An O atom (neighbours Zn at 2.00 Å (which has 4 O), In at 2.02 Å (5 O), In at 2.11 Å (6 O); 2.62 Å from the defect) at an O vacancy holding two H (charge 0; as two H on metals; the missing O was bonded to 2 In and 1 Ga; nearest metals Ga at 1.9 Å, In at 2.0 Å, In at 2.5 Å, Zn at 3.1 Å and Ga at 3.4 Å) in amorphous InGaZnO4 (cooled at 3 K/ps) was studied in r2SCAN (remark: not checked against measurements; a learned potential made the glass; with the core hole its sign may differ), where its initial-state O 1s binding-energy shift (relative to its element's mean in the defect-free film) equals -0.47 eV and its initial-state O 1s binding-energy shift (relative to the same atom without the defect) equals -0.35 eV.